Computed values

Q: What does HSE06+SOC give for negative charge carriers (e⁻) in Y2Ti2O5Se2 (I4/mmm)?
A: The highest power factor over relaxation time (300 K) is 9.2 ×10¹⁰ W/(m K² s), the highest power factor over relaxation time (600 K) is 18 ×10¹⁰ W/(m K² s) and the highest power factor over relaxation time (900 K) is 26 ×10¹⁰ W/(m K² s).